crystal  symmetry  functional  result
BaPdGe2  Cmcm  r2SCAN+rVV10  volume 23.2 Å^3/atom
Al2 Mg3 N4  C2/c  r2SCANh  ε∞ 4.32; lowest Γ-point optical vibrational wavenumber 152 1/cm; highest zone-centre vibrational frequency including the LO shift 883 1/cm
Co2 In1 Sc6  Immm  r²SCAN  magnetization M 0.01 Bohr magnetons per atom
O2 Se1 Y2  P-3m1  HSE  calculated direct gap Eg^dir 3.43 eV
(10-11)-oriented Pd2 Pr3 Rh7 surface  R-3m  r²SCAN  E_surf 1.75 J m⁻²
Hf1 Lu1 N2  R-3m  the bands' velocities (r2SCAN, with PBEsol's spin-orbit correction)  ωp (r2SCAN + SOC correction, if any) 6.69 eV
Ge1 O5 Sc2  P21/c  HSE  calculated VBM–CBM gap 5.85 eV
Mg1 Te4 Y5  I4/m  r2SCAN+rVV10  ΔEf -1.20 eV/atom